Calculated properties

At the optB88-vdW//rev-vdW-DF2 level, the CHC(ads) layer on TiSi2(131) (C54 phase, Si/Ti-term., a < b < c) (1.11 nm² cell) (remark: not checked against measurements; the surface itself rearranges; at best metastable in rev-vdW-DF2) shows a mean formation energy per adsorbate (10.9 per nm², against CH4(g) and H2(g)) of 3.71 eV. According to RPBE//rev-vdW-DF2, CHC/Mo(321) (1.11 nm² cell) has a mean formation energy per adsorbate (9.0 per nm², against CH4(g) and H2(g)) of 2.67 eV and a mean formation energy per adsorbate (10.8 per nm², against CH4(g) and H2(g)) of 3.06 eV. At the r2SCAN+rVV10//rev-vdW-DF2 level, Ru(10-11) bearing a layer of Ru adatoms (0.93 nm² cell) (remark: not checked against measurements) shows a mean formation energy per adsorbate (1.1 per nm², against Ru(s)) of 0.86 eV and a mean formation energy per adsorbate (15.1 per nm², against Ru(s)) of -0.02 eV. At the rev-vdW-DF2 level, an adlayer of atomic B on Ni(111) (0.85 nm² cell) (remark: not checked against measurements; lies above a mixture of thinner and denser layers in rev-vdW-DF2) shows a mean formation energy per adsorbate (16.5 per nm², against BH3(g) and H2(g)) of -1.11 eV and a mean formation energy per adsorbate (18.9 per nm², against BH3(g) and H2(g)) of -1.13 eV. According to rev-vdW-DF2, CH3C overlayer on δ-Ni2Si(100) with Ni termination (Miller indices for b < a < c) (1.05 nm² cell) (remark: not checked against measurements) has a mean formation energy per adsorbate (1.0 per nm², against CH4(g) and H2(g)) of 2.02 eV, a mean formation energy per adsorbate (1.9 per nm², against CH4(g) and H2(g)) of 2.09 eV, a mean formation energy per adsorbate (2.9 per nm², against CH4(g) and H2(g)) of 2.24 eV and a mean formation energy per adsorbate (9.6 per nm², against CH4(g) and H2(g)) of 2.59 eV. At the r2SCAN+rVV10//rev-vdW-DF2 level, CH3C/Ir(111) (1.03 nm² cell) (remark: a forced packing, past saturation) shows a mean formation energy per adsorbate (10.7 per nm², against CH4(g) and H2(g)) of 1.62 eV and a mean formation energy per adsorbate (11.6 per nm², against CH4(g) and H2(g)) of 1.91 eV. At the r2SCAN+rVV10//rev-vdW-DF2 level, the OH adlayer on the Si-terminated TaSi2(10-12) surface (1.53 nm² cell) (remark: not checked against measurements) shows a mean formation energy per adsorbate (0.7 per nm², against H2O(g) and H2(g)) of -1.31 eV and a mean formation energy per adsorbate (2.0 per nm², against H2O(g) and H2(g)) of -1.31 eV. At the rev-vdW-DF2 level, F overlayer of adatoms on Si-terminated CoSi2(111) (1.12 nm² cell) (remark: not checked against measurements; the surface itself rearranges; the thin slab's top layer has slid) shows a mean formation energy per adsorbate (8.1 per nm², against F2(g)) of -3.99 eV. According to RPBE//rev-vdW-DF2, an adlayer of NH2 on Si-terminated tetragonal WSi2(112) (1.24 nm² cell) (remark: not checked against measurements; the surface itself rearranges) has a mean formation energy per adsorbate (13.7 per nm², against NH3(g) and H2(g)) of 0.04 eV and a mean formation energy per adsorbate (16.1 per nm², against NH3(g) and H2(g)) of 0.31 eV. According to r2SCAN+rVV10//rev-vdW-DF2, a layer of adsorbed acetylacetonate ligands on the Al/Sc-terminated Al3Sc(111) surface (1.16 nm² cell, acac: acetylacetonate) (remark: not checked against measurements; at best metastable in rev-vdW-DF2; a forced packing, past saturation) has a mean formation energy per adsorbate (5.2 per nm², against CH4(g), H2O(g) and H2(g)) of 5.32 eV. According to optB88-vdW//rev-vdW-DF2, the OH(ads) layer on ZrSi2(021) (Si-term., c < a < b) (0.92 nm² cell) (remark: not checked against measurements; the surface itself rearranges; lies above a mixture of thinner and denser layers in rev-vdW-DF2) has a mean formation energy per adsorbate (10.9 per nm², against H2O(g) and H2(g)) of -1.25 eV. At the r2SCAN+rVV10//rev-vdW-DF2 level, atomic I adlayer on Al/Rh-terminated RhAl(110) (1.01 nm² cell) (remark: not checked against measurements) shows a mean formation energy per adsorbate (1.0 per nm², against I2(g)) of -2.23 eV, a mean formation energy per adsorbate (2.0 per nm², against I2(g)) of -2.22 eV, a mean formation energy per adsorbate (3.0 per nm², against I2(g)) of -2.25 eV, a mean formation energy per adsorbate (4.0 per nm², against I2(g)) of -2.30 eV, a mean formation energy per adsorbate (4.9 per nm², against I2(g)) of -2.06 eV and a mean formation energy per adsorbate (5.9 per nm², against I2(g)) of -1.91 eV. According to r2SCAN+rVV10//rev-vdW-DF2, a C5H5 adsorbate layer on NiAl(110) terminated by both Al and Ni (1.64 nm² cell) (remark: not checked against measurements; lies above a mixture of thinner and denser layers in rev-vdW-DF2) has a mean formation energy per adsorbate (3.7 per nm², against CH4(g) and H2(g)) of 6.40 eV. At the rev-vdW-DF2 level, an adlayer of CH2CHCH2 on Si-terminated PtSi(011) (axes b < a < c) (1.58 nm² cell) (remark: not checked against measurements) shows a mean formation energy per adsorbate (6.3 per nm², against CH4(g) and H2(g)) of 2.54 eV. At the rev-vdW-DF2 level, the N(CH3)2 adlayer on the Si-terminated Mo5Si3(110) surface (1.01 nm² cell) (remark: not checked against measurements) shows a mean formation energy per adsorbate (1.0 per nm², against CH4(g), NH3(g) and H2(g)) of 0.56 eV, a mean formation energy per adsorbate (2.0 per nm², against CH4(g), NH3(g) and H2(g)) of 0.77 eV, a mean formation energy per adsorbate (3.0 per nm², against CH4(g), NH3(g) and H2(g)) of 0.92 eV, a mean formation energy per adsorbate (4.0 per nm², against CH4(g), NH3(g) and H2(g)) of 1.01 eV, a mean formation energy per adsorbate (5.0 per nm², against CH4(g), NH3(g) and H2(g)) of 1.15 eV and a mean formation energy per adsorbate (6.0 per nm², against CH4(g), NH3(g) and H2(g)) of 1.54 eV. At the rev-vdW-DF2 level, the N(ads) layer on Ni/Si-terminated NiSi(010) (unit cell with b < a < c) (1.16 nm² cell) (remark: not checked against measurements; the surface itself rearranges; lies above a mixture of thinner and denser layers in rev-vdW-DF2) shows a mean formation energy per adsorbate (14.7 per nm², against N2(g)) of -0.30 eV. According to r2SCAN+rVV10//rev-vdW-DF2, an amidinate adlayer of MeC(NMe)2 on CoSi(100) terminated by both Co and Si (1.17 nm² cell, Me-amd: N,N'-dimethylacetamidinate) (remark: not checked against measurements; a forced packing, past saturation; the slab's lower magnetic state isn't used) has a mean formation energy per adsorbate (4.3 per nm², against CH4(g), NH3(g) and H2(g)) of 3.85 eV. According to optB88-vdW//rev-vdW-DF2, an adlayer of MoCp on Si-terminated tetragonal MoSi2(112) (1.65 nm² cell) (remark: not checked against measurements; a forced packing, past saturation) has a mean formation energy per adsorbate (4.2 per nm², against Mo(s), CH4(g) and H2(g)) of 4.36 eV and a mean formation energy per adsorbate (4.8 per nm², against Mo(s), CH4(g) and H2(g)) of 4.94 eV. At the RPBE//rev-vdW-DF2 level, SiF/Rh(111) (1.01 nm² cell) shows a mean formation energy per adsorbate (1.0 per nm², against HF(g), SiH4(g) and H2(g)) of -2.58 eV, a mean formation energy per adsorbate (4.0 per nm², against HF(g), SiH4(g) and H2(g)) of -2.57 eV, a mean formation energy per adsorbate (6.0 per nm², against HF(g), SiH4(g) and H2(g)) of -2.54 eV, a mean formation energy per adsorbate (7.9 per nm², against HF(g), SiH4(g) and H2(g)) of -2.49 eV, a mean formation energy per adsorbate (9.9 per nm², against HF(g), SiH4(g) and H2(g)) of -2.29 eV and a mean formation energy per adsorbate (12.9 per nm², against HF(g), SiH4(g) and H2(g)) of -1.81 eV. According to optB88-vdW//rev-vdW-DF2, an atomic I adlayer on Mo/N-terminated β-Mo2N(001) (1.08 nm² cell) (remark: not checked against measurements) has a mean formation energy per adsorbate (0.9 per nm², against I2(g)) of -2.68 eV, a mean formation energy per adsorbate (1.9 per nm², against I2(g)) of -2.68 eV, a mean formation energy per adsorbate (2.8 per nm², against I2(g)) of -2.60 eV, a mean formation energy per adsorbate (3.7 per nm², against I2(g)) of -2.55 eV, a mean formation energy per adsorbate (4.6 per nm², against I2(g)) of -2.50 eV and a mean formation energy per adsorbate (5.6 per nm², against I2(g)) of -2.46 eV. According to optB88-vdW//rev-vdW-DF2, Al-terminated RuAl(100) with additional Al adatoms on top (1.07 nm² cell) (remark: not checked against measurements) has a mean formation energy per adsorbate (0.9 per nm², against Al(s)) of 0.68 eV and a mean formation energy per adsorbate (13.0 per nm², against Al(s)) of 0.02 eV. According to RPBE//rev-vdW-DF2, an adlayer of Me-amd on Al-terminated θ-CuAl2(001) (1.83 nm² cell, Me-amd: N,N'-dimethylacetamidinate) (remark: not checked against measurements; the surface itself rearranges; a forced packing, past saturation) has a mean formation energy per adsorbate (4.4 per nm², against CH4(g), NH3(g) and H2(g)) of 6.13 eV. According to optB88-vdW//rev-vdW-DF2, γ-TiAl(110) (Al-terminated) with an atomic H adlayer (1.37 nm² cell) (remark: not checked against measurements) has a mean formation energy per adsorbate (0.7 per nm², against H2(g)) of -0.55 eV, a mean formation energy per adsorbate (2.2 per nm², against H2(g)) of -0.56 eV, a mean formation energy per adsorbate (4.4 per nm², against H2(g)) of -0.53 eV, a mean formation energy per adsorbate (6.6 per nm², against H2(g)) of -0.48 eV, a mean formation energy per adsorbate (8.8 per nm², against H2(g)) of -0.41 eV and a mean formation energy per adsorbate (11.0 per nm², against H2(g)) of -0.38 eV. According to r2SCAN+rVV10//rev-vdW-DF2, an adlayer of atomic N on N-terminated ε-TaN(10-11) (1.12 nm² cell) (remark: not checked against measurements; the surface itself rearranges) has a mean formation energy per adsorbate (7.1 per nm², against N2(g)) of -0.60 eV and a mean formation energy per adsorbate (10.7 per nm², against N2(g)) of 0.07 eV.